* 2H-aluminum nitride, hafnium-for-aluminum substitution paired with an aluminum vacancy, charge +1, spin 3/2, about Cs symmetry, nucleus: Hf with 4 N at 1.96 to 2.07 Å, part of the defect, 4.47 Å from the atom with the most spin: HSE06 (remark: the ground state is unsure) net spin on the atom (in its Voronoi cell) -0.006 electrons, net d spin on the atom (in its PAW sphere) -0.005 electrons
* CH3CH(CH2)CH3 adsorbed on Al-terminated Al3Ta(110) precovered with 17.2 Al per nm², 1.4 nm² cell: r²SCAN+rVV10//rev-vdW-DF2 (remark: the same calculation in rev-vdW-DF2 missed its lab check on clean surfaces; the surface itself rearranges) formation energy (against CH4(g) and H2(g)) 2.82 eV, change in adsorption energy from the clean surface (positive if weaker) 0.39 eV
* baddeleyite-type hafnium oxide, silicon-for-hafnium substitution paired with an oxygen vacancy, oxygen site having 3 hafnium neighbours, mean distance 2.08 Å, excess of spin-up over spin-down worth 0 μB at charge -2 and 1 μB at charge -3, charge -3 relaxed to a metastable form: DD-r²SCAN (remark: it has rearranged away from the named sites; one charge is never the lowest (negative U)) transition level above valence band (-2/-3) 5.91 eV, transition level below conduction band (-2/-3) 0.67 eV
* Ti3AlC(001)/amorphous HfO2/Ti3AlC(001), Al atom (bonded to 1 H at 1.78 Å, 1 O at 1.97 Å and 4 Ti at 2.74 to 2.88 Å; bonded to the added H; in the electrode's outer plane) at interstitial H (0.9 Å outside the electrode's outer plane) in a stack: r²SCAN ΔSCF (remark: atoms' shifts narrowly missed their lab check; one small model of the interface; the stack's own moments are left out; the frozen core made Al's shifts 12% off in test molecules) core-level Al 2p binding-energy shift (relative to the mean line inside the electrode without the defect) 0.67 eV
* amorphous oxide of In and Zn in the atomic ratio 1:5, O atom (neighbours Zn at 1.97 Å (which has 4 O), Zn at 1.98 Å (5 O), Zn at 2.07 Å (4 O), In at 2.16 Å (5 O); 2.86 Å from the defect) at an O vacancy (charge +2; the missing O was bonded to 2 In and 2 Zn; nearest metals In at 1.8 Å, Zn at 2.2 Å, Zn at 2.5 Å, In at 2.9 Å and Zn at 3.2 Å), broadening of 1 eV, energy axis shifted so the ZnO peak matches experiment: r²SCAN with a full core hole (remark: such values missed their lab check; a learned potential made the glass) peak energy of the O K-edge absorption (5th of 5 peaks) 544.9 eV
* interstitial oxygen near the interface between amorphous ZrO2 and the underlying amorphous SiO2, on the a-ZrO2 side, 0.6 Å from interface 1, bonds: 2 O at charge +2, 2 Si and 1 Zr at charge -2: HISS (remark: one site in one model; a metastable level in HSE06; includes a wider rearrangement of the stack; the defect moves or rebonds away from this site; not converged with the cell's size; its depth differs with its charge; the same calculation in HSE06 missed its lab check) transition level above valence band of amorphous ZrO2 (0/-1) 2.80 eV
* free-standing (100) slab of antipolar orthorhombic (Pbca) Hf0.5Zr0.5O2 with 6 cation layers, indexed with a = 10.0 Å, b = 5.2 Å, c = 5.1 Å, alternating Hf/Zr layers, coverage of 3 H2O per 27 Å² surface cell on each side: r²SCAN+rVV10 (remark: not checked against measurements) mean cation Bader charge in cation layer 1 (counted from the surface, mean of both faces) 2.68 e, mean cation Bader charge in cation layer 2 (counted from the surface, mean of both faces) 2.67 e, mean cation Bader charge in cation layer 3 (counted from the surface, mean of both faces) 2.67 e
* the reaction RhCl(PF3)2* → RhCl(PF3)* + PF3* on Rh(211): harmonic transition-state theory on rev-vdW-DF2 (remark: this method missed its lab check on barriers; it probably has a faster way to split; no saddle, as the path falls straight to the products) log10 of the backward rate constant in s⁻¹ (300 °C, per site at unit coverages) 6.3, log10 of the reaction probability per collision from the gas (300 °C) 0.0
* reaction Ni(acac)2* → Ni(CH3C(O)CC(CH3)O)(acac)* + H* on Al/Ni-terminated NiAl(110) precovered with 3.0 C2H5 per nm², 1.64 nm² cell, acac: acetylacetonate: RPBE//rev-vdW-DF2 (remark: any barrier to entering the layer is left out) energy of the transition state relative to the gas-phase reactant 2.89 eV
* tausonite (strontium titanate), calcium-for-titanium substitution: r²SCAN Bader charge of the Ca atom (defect charge 0) 1.53 e, Bader charge of the Ca atom (defect charge -2) 1.50 e
* initially bare Cu(111), then modified (added N: 4.6 per nm²), recoil ejection of CuN from the surface, kick along the outward normal to the group CuN as a whole with ligands that it shared with its neighbours, which has 8 Cu-Cu, 1 Cu-N and 3 N-Cu bonds to the surface and whose Cu lies 0.27 Å below the highest atom, 0.66 nm² cell at 0 K, one trajectory after a recoil of 8.228 eV: r²SCAN molecular dynamics angle of its flight from the normal (as the Cu comes clear) 20 degrees, kinetic energy of its lateral motion (as the Cu comes clear) 0.09 eV, kinetic energy of the slab (as the Cu comes clear) 1.12 eV, largest displacement in the slab (as the Cu comes clear) 0.71 Å
* LuCu2 (Imma), averaged over orientations, single crystal with fully diffuse surfaces: RPBE + a Boltzmann size-effect model (remark: not checked against measurements; its bulk resistivity comes from a calculation that missed its lab check) square-wire resistivity at 295 K (5 nm wide) 46.7 μΩ cm, square-wire resistivity at 295 K (10 nm wide) 32.2 μΩ cm, square-wire resistivity at 295 K (20 nm wide) 24.9 μΩ cm, square-wire resistivity at 295 K (50 nm wide) 20.6 μΩ cm